CuBr (#194) by HSE06 => theoretical E_gap 2.1 eV; vs lab value: CuBr (zincblende, F-43m): band gap = 3.07 eV (4 K, two-photon absorption)
brannerite-type MgV2O6 by HSE06 => theoretical E_gap 4.1 eV
PdSi39 (I-4) by r²SCAN => theoretical E_gap 0.3 eV
Zn(BF4)F (#15) by r²SCAN => theoretical E_gap 6.1 eV
BaSbF5 (#57) by HSE06 => theoretical E_gap 6.1 eV
La2ZnO4 (#64) by HSE06 => theoretical E_gap 3.3 eV
K4GeSe4 (P-43n) by HSE06 => theoretical E_gap 3.2 eV; vs lab value: K4GeSe4 (cubic): band gap = 2.46 eV
NaNbTe2 (#194) by HSE06 => theoretical E_gap 0.9 eV